First-principles data

Task: estimate the rev-vdW-DF2 result for ordered GeS₀.₂₅Se₀.₅Te₀.₂₅ (space group Pm, #6).
Answer: shortest distance from Ge to its first shell of neighbours 2.434 Å and longest distance from Ge to its first shell of neighbours 2.799 Å

Task: estimate the revTPSS result for SnHfO4 (space group I41/a).
Answer: hole mass (harmonic mean over directions) 1.932 m_e

Task: estimate the PBEsol result for In₂GaAs₃ (space group Imm2, #44).
Answer: volume 26.2 Å³ per atom

Q: What does PBEsol give for Na₂ZrMoO₆ (space group R3, #146)?
A: The calculated smallest direct gap is 2.042 eV.

Q: What does SCAN give for ordered In₀.₅Al₀.₅Sb (space group R3m, #160) (+0.75% biaxial strain in the (0001) plane)?
A: The hole mass (harmonic mean over directions) is 0.083 m_e, the energy relative to the unstrained cell is 1.019 meV/atom and the mean in-plane stress, positive in tension is 0.790 GPa.

Task: estimate the SevenNet-0+D3(BJ) (machine-learned potential) result for ordered GaTe₀.₂₅Se₀.₂₅S₀.₅ (space group P3m1, #156).
Answer: volume 24.2 Å³ per atom

Task: estimate the MACE-MPA-0 (machine-learned potential) result for Pb3Cd3STe5 (space group Pmmm).
Answer: formation energy -0.32 eV per atom

Task: estimate the PBEsol result for CoAgSi₂ (space group Pmc2₁, #26) (-3% biaxial strain in the (100) plane, other dimensions held).
Answer: mean distance to the nearest neighbour 2.282 Å, shortest distance from Co to its first shell of neighbours 2.212 Å and longest distance from Co to its first shell of neighbours 2.352 Å

Task: estimate the PET-OMAD-S (machine-learned potential) result for ordered Pb₃HgS₁.₅Se₂.₅ (space group Pm, #6).
Answer: volume 27.1 Å³ per atom

Q: What does PBEsol give for Al₃As₂Sb (space group P3m1, #156)?
A: The lattice constant a is 4.131 Å, the lattice constant c is 10.14 Å, the density is 3.908 g/cm³, the mean distance to the nearest neighbour is 2.493 Å, the shortest distance from As to its first shell of neighbours is 2.461 Å and the longest distance from As to its first shell of neighbours is 2.505 Å.

Q: What does PBEsol give for MoTaW₂ (space group P4/mmm, #123)?
A: The density is 16.70 g/cm³, the mean distance to the nearest neighbour is 2.751 Å, the lattice constant a is 4.490 Å, the lattice constant c is 3.178 Å and the mean distance from the Mo site to its 8 nearest neighbours is 2.751 Å.

Task: estimate the RPBE result for a sheet of Mo2SeS3 (remark: doubtful).
Answer: electron affinity 3.96 eV